Simulation summary

[MoO(C2H6O7P2)(OH)(H2O)2] in water, octahedral, doublet, ligand bound by 2 phosphoryl O, protonated at alcohol O and phosphoryl O ×2; ligand, in any protonation state: 1-hydroxyethane-1,1-diphosphonate
functional: B3LYP-D4/C-PCM with 12 explicit outer waters
mean molybdenum–phosphoryl oxygen bond length: 2.175 Å
average molybdenum–oxo bond length: 1.674 Å
average Mo–O distance to the hydroxo ligands: 1.958 Å
average molybdenum–water bond length: 2.074 Å
number of H-bonds donated to outer-shell waters: 4
number of solute–outer water hydrogen bonds with the solute as acceptor: 5